{"compound": "monoclinic HfO2", "system": "point defect W_Hf, chemical potentials referenced to the elemental phases", "method": "HSE06", "remark": "a hybrid suits this metal reservoir poorly; not checked against measurements", "formation energy (EF = Eg/2) [eV]": 5.57, "ground-state defect charge for EF − EV = Eg/2 [e]": 1, "charge-state +2 formation energy (EF at the VB maximum) [eV]": -0.08, "charge-state +1 formation energy (EF at the VB maximum) [eV]": 2.73, "charge-state 0 formation energy (EF at the VB maximum) [eV]": 6.19, "charge-state -1 formation energy (EF at the VB maximum) [eV]": 11.44}